Q: What does rev-vdW-DF2 give for an ordered monolayer of the phosphonic acid C12H27O3P (R-PO(OH)2 → RPO3* + H2, R = dodecyl) on pristine Mo(110) (molecular coverage 4.09 nm⁻², 2 per periodic cell)?
A: The tail gauche bond count is 0 per cell, the mean number of adsorbate–substrate bonds is 4 per molecule and the mean O_ads–Mo_surf bond length is 2.18 Å.